DFT results

formula	system	functional	remark	log K at 25 °C	standard Gibbs free energy of reaction at 25 °C [kJ mol⁻¹]
the aqueous equilibrium [Ge(OH)5]⁻ + C2H2O4 ⇌ [Ge(C2O4)(OH)3(H2O)]⁻ + H2O	ligand, in any protonation state: oxalate	ωB97M-V/SMD//B3LYP-D4 with no outer waters	not checked against measurements, and ωB97M-V/SMD's mean absolute error on binding constants is 8.1 log units	12.6	-72.1